Simulation summary

the exchange reaction TiF4(g) + Si2H6(g) → TiHF3(g) + SiH3SiH2F(g) was studied in ωB97M-V//ωB97X-D3(BJ) (remark: not checked against measurements), where its enthalpy change of the reaction at 298 K equals 73.1 kJ mol⁻¹, its molar Gibbs energy change on reaction at 100 °C and a pressure of 1 bar equals 62.4 kJ mol⁻¹, its molar Gibbs energy change on reaction at 200 °C and a pressure of 1 bar equals 59.7 kJ mol⁻¹, its molar Gibbs energy change on reaction at 300 °C and a pressure of 1 bar equals 57.1 kJ mol⁻¹ and its molar Gibbs energy change on reaction at 400 °C and a pressure of 1 bar equals 54.5 kJ mol⁻¹. the gas-phase addition VOCl3 + BH3 → VH(BH2O)Cl3 was studied in PW6B95-D3(BJ)//ωB97X-D3(BJ) (remark: not checked against measurements), where its enthalpy change of the reaction at 298 K equals -35.8 kJ mol⁻¹. the gas-phase reaction Al(C2H5)2(dmap) → Al(CH3NCH2CH(CH3)O)(C2H5)2 + CH3 (dmap: 1-dimethylamino-2-propoxide) was studied in rev-vdW-DF2//PBE0-D3(BJ) (remark: not checked against measurements), where its reaction enthalpy Δ_rH at T = 298 K equals 294.1 kJ mol⁻¹. Within PBE0-D3(BJ), the gas-phase reaction Nb(O)Et3 → Nb(O)HEt2 + C2H4 (remark: not checked against measurements) is found to have a reaction enthalpy ΔH_r at T = 298 K of 124.8 kJ mol⁻¹ and a ΔS of reaction at T = 298 K and p = 1 bar of 111 J/(mol K). Within CCSD(T)//ωB97X-D3(BJ), the reaction of ZnCl2 with N2H4 to form Zn(NH2NH)Cl and HCl in the gas phase is found to have an enthalpy change of the reaction at 298 K of 106.5 kJ mol⁻¹. the gas-phase reaction CF3C(O)CCOH → CF3C(O)CCO + H was studied in ωB97M-V//PBE0-D3(BJ) (remark: not checked against measurements), where its reaction enthalpy Δ_rH at T = 298 K equals 293.5 kJ mol⁻¹. Within PW6B95-D3(BJ)//ωB97X-D3(BJ), the exchange reaction Ta(CH3O)5(g) + BH3(g) → TaH(CH3O)4(g) + BH2OCH3(g) (remark: not checked against measurements) is found to have an enthalpy change of the reaction at 298 K of -31.7 kJ mol⁻¹. the gas-phase reaction ScF3 + H2O → ScF2(OH) + HF was studied in ωB97M(2)//PBE0-D3(BJ) (remark: not checked against measurements), where its reaction enthalpy ΔH_r at T = 298 K equals 49.9 kJ mol⁻¹. the gas-phase insertion reaction of SiH2 with WOF4 giving WO(SiH2F)F3 was studied in PBE0-D3(BJ)//ωB97X-D3(BJ) (remark: the same calculation in ωB97M-V missed its lab check on transition metals' reaction enthalpies), where its enthalpy change of the reaction at 298 K equals -232.1 kJ mol⁻¹. Within PBE0-D3(BJ), the gas-phase reaction La(NHtBu)3 → La(NH2)(NHtBu)2 + Me2C=CH2 (remark: not checked against measurements) is found to have a reaction enthalpy ΔH_r at T = 298 K of 72.9 kJ mol⁻¹ and a ΔS of reaction at T = 298 K and p = 1 bar of 205 J/(mol K). the gas-phase reaction WBr4 → WBr3 + Br was studied in ωB97M-V//PBE0-D3(BJ) (remark: not checked against measurements), where its reaction enthalpy Δ_rH at T = 298 K equals 295.6 kJ mol⁻¹. Within RPBE//PBE0-D3(BJ), the gas-phase reaction WO2Cl2 → WO2Cl + Cl is found to have a reaction enthalpy Δ_rH at T = 298 K of 426.9 kJ mol⁻¹. the gas-phase reaction AlCpI2 → AlI2 + Cp was studied in ωB97M-V//PBE0-D3(BJ) (remark: not checked against measurements), where its reaction enthalpy Δ_rH at T = 298 K equals 330.5 kJ mol⁻¹. Within r2SCAN-D4//PBE0-D3(BJ), the gas-phase reaction BiH2Et → BiH3 + C2H4 (remark: not checked against measurements) is found to have a reaction enthalpy ΔH_r at T = 298 K of 105.0 kJ mol⁻¹. Within ωB97M-V//ωB97X-D3(BJ), ZrF4 + SiH3N(CH3)2 → Zr(N(CH3)2)F3 + SiH3F (ligand exchange, gas phase) (remark: not checked against measurements) is found to have an enthalpy change of the reaction at 298 K of 24.3 kJ mol⁻¹, a molar Gibbs energy change on reaction at 100 °C and a pressure of 1 bar of 22.3 kJ mol⁻¹, a molar Gibbs energy change on reaction at 200 °C and a pressure of 1 bar of 22.5 kJ mol⁻¹, a molar Gibbs energy change on reaction at 300 °C and a pressure of 1 bar of 22.7 kJ mol⁻¹ and a molar Gibbs energy change on reaction at 400 °C and a pressure of 1 bar of 23.1 kJ mol⁻¹. Within PBE0-D3(BJ), the gas-phase reaction NbCl5 + H2O → NbCl4(OH) + HCl (remark: not checked against measurements) is found to have a reaction enthalpy ΔH_r at T = 298 K of 3.1 kJ mol⁻¹ and a ΔS of reaction at T = 298 K and p = 1 bar of 10 J/(mol K). Within CCSD(T)//PBE0-D3(BJ), the gas-phase reaction In(NEtMe)3 → In(NHMe)(NEtMe)2 + C2H4 (remark: not checked against measurements) is found to have a reaction enthalpy ΔH_r at T = 298 K of 76.5 kJ mol⁻¹. Within ωB97M(2)//PBE0-D3(BJ), the gas-phase reaction CF3CHO → CF3 + HCO (remark: not checked against measurements) is found to have a reaction enthalpy Δ_rH at T = 298 K of 347.0 kJ mol⁻¹. Within r2SCAN-D4//PBE0-D3(BJ), the gas-phase reaction Sc(NEtMe)3 + NH3 → Sc(NH2)(NEtMe)2 + HNEtMe (remark: not checked against measurements) is found to have a reaction enthalpy ΔH_r at T = 298 K of 0.7 kJ mol⁻¹. the gas-phase reaction between ZnCl2 and atomic H yielding ZnCl and HCl by abstraction was studied in r2SCAN-D4//ωB97X-D3(BJ), where its enthalpy change of the reaction at 298 K equals -4.6 kJ mol⁻¹. the gas-phase reaction WO(OiPr)4 → W(O)H(OiPr)3 + Me2CO was studied in ωB97M(2)//PBE0-D3(BJ) (remark: not checked against measurements), where its reaction enthalpy ΔH_r at T = 298 K equals 152.9 kJ mol⁻¹. Within rev-vdW-DF2//PBE0-D3(BJ), the gas-phase reaction CH3C(CH2)OH → CH2C(CH2)OH + H (remark: not checked against measurements) is found to have a reaction enthalpy Δ_rH at T = 298 K of 369.5 kJ mol⁻¹. the gas-phase reaction Al(CH3)3 + Si(OH)(OSiH3)3 → Al(CH3)2(OH) + Si(CH3)(OSiH3)3 (second reactant: a molecular model of a lone silanol; surface modeled: silica) was studied in r2SCAN-D4//ωB97X-D3(BJ) (remark: not checked against measurements), where its enthalpy change of the reaction at 298 K equals -40.6 kJ mol⁻¹. Within PBE0-D3(BJ), the gas-phase reaction Sn(OtBu)4 + HF → SnF(OtBu)3 + tBuOH (remark: not checked against measurements) is found to have a reaction enthalpy ΔH_r at T = 298 K of -23.8 kJ mol⁻¹ and a ΔS of reaction at T = 298 K and p = 1 bar of 53 J/(mol K). Within PBE0-D3(BJ), the gas-phase reaction SiCl3(NHtBu) → SiCl3(NH2) + Me2C=CH2 (remark: not checked against measurements) is found to have a reaction enthalpy ΔH_r at T = 298 K of 73.5 kJ mol⁻¹ and a ΔS of reaction at T = 298 K and p = 1 bar of 190 J/(mol K). the gas-phase reaction Zn(C2H5)(hfac) → ZnH(hfac) + C2H4 (hfac: hexafluoroacetylacetonate) was studied in r2SCAN-D4//PBE0-D3(BJ) (remark: the same calculation in ωB97M-V missed its lab check), where its reaction enthalpy Δ_rH at T = 298 K equals 106.1 kJ mol⁻¹. the gas-phase reaction BF3 → BF2 + F was studied in PBE0-D3(BJ) (remark: not checked against measurements), where its reaction enthalpy Δ_rH at T = 298 K equals 691.0 kJ mol⁻¹ and its molar reaction entropy at 298 K, 1 bar equals 151 J/(mol K). the gas-phase reaction BHI2 → BI + HI was studied in PBE0-D3(BJ) (remark: not checked against measurements), where its reaction enthalpy Δ_rH at T = 298 K equals 356.6 kJ mol⁻¹ and its molar reaction entropy at 298 K, 1 bar equals 133 J/(mol K). Within r2SCAN+rVV10//PBE0-D3(BJ), the gas-phase reaction SiI3N(C(CH3)(NCH(CH3)2))(CH(CH3)2) → CH3CH(CH3)NC(CH3)NC(CH3)CH3 + SiHI3 (remark: not checked against measurements) is found to have a reaction enthalpy Δ_rH at T = 298 K of 166.8 kJ mol⁻¹. Within CCSD(T)//ωB97X-D3(BJ), NbCl5 + SiH3N(CH3)2 → Nb(N(CH3)2)Cl4 + SiH3Cl (ligand exchange, gas phase) (remark: not checked against measurements) is found to have an enthalpy change of the reaction at 298 K of -53.0 kJ mol⁻¹. Within r2SCAN-D4//PBE0-D3(BJ), the gas-phase reaction Mo(OiPr)4 → Mo(OH)(OiPr)3 + propene (remark: not checked against measurements; a ground state's spin is unsure) is found to have a reaction enthalpy ΔH_r at T = 298 K of 76.0 kJ mol⁻¹. Within PBE0-D3(BJ), the gas-phase reaction SiH3(NEt2) + H2O → SiH2(NEt2)(OH) + H2 is found to have a reaction enthalpy ΔH_r at T = 298 K of -90.1 kJ mol⁻¹ and a ΔS of reaction at T = 298 K and p = 1 bar of -34 J/(mol K).